Computed values

PBE+D3(BJ) predicts that Si11GeN16 [P1] (remark: doubtful: it includes the strain energy of another functional's geometry) has a heat of formation of -1.08 eV atom⁻¹. DFT-PBE gives monoclinic ordered InAs₀.₆₂₅Sb₀.₃₇₅ [Cm] a heat of formation of -0.19 eV atom⁻¹. PET-OMAD-S+D3(BJ) (machine-learned potential) gives β-Sb₂Te₃ [C2/m] a heat of formation of -0.08 eV atom⁻¹. Experiment gives Sb2Te3 (rhombohedral, R-3m) a formation enthalpy of -56.5 kJ/mol (298 K). DFT-r2SCAN predicts that monoclinic InAgO [C2/m] has a heat of formation of -0.40 eV atom⁻¹. SevenNet-l3i5 (machine-learned potential) gives AgCuGeSe3 [Cm] a heat of formation of -0.22 eV atom⁻¹. LAK gives trigonal ordered Ge₀.₅Sn₀.₅PbC [P3m1] (remark: doubtful: it includes the strain energy of another functional's geometry) a heat of formation of 1.13 eV atom⁻¹. PET-OMat-S (machine-learned potential) gives CoCu4 [R-3m] a heat of formation of 0.06 eV atom⁻¹. DFT (LDA) predicts that rhombohedral MgZrSb₂ [R-3m] has a heat of formation of -0.44 eV atom⁻¹. DFT-PBEsol predicts that Mg3CoSi2O8 [Pmc21] has a heat of formation of -2.56 eV atom⁻¹. DFT-r2SCAN predicts that MgCuO2 [Ama2] (remark: doubtful: it includes the strain energy of another functional's geometry) has a heat of formation of -1.67 eV atom⁻¹. AM05 gives chalcopyrite ZnGeAs₂ (remark: doubtful: it includes the strain energy of another functional's geometry) a heat of formation of -0.13 eV atom⁻¹. Experimentally, it has a formation enthalpy of -73.2 kJ/mol. DFT-r2SCAN gives tetragonal CaSnPb₂ [P4/mmm] a heat of formation of -0.38 eV atom⁻¹. DFT-PBE predicts that PtNi3Si4 [R3] has a heat of formation of -0.35 eV atom⁻¹. PET-MAD-S 1.6 (machine-learned potential) predicts that hexagonal Pd₂CuBi [P-6m2] has a heat of formation of 0.00 eV atom⁻¹. SCAN gives hexagonal Au₂CdInSn [P-6m2] (remark: doubtful: it includes the strain energy of another functional's geometry) a heat of formation of -0.28 eV atom⁻¹. DFT-PBE gives orthorhombic ordered SrHf₀.₅Ti₀.₅O₃ [Amm2] (remark: doubtful: it includes the strain energy of another functional's geometry) a heat of formation of -3.19 eV atom⁻¹.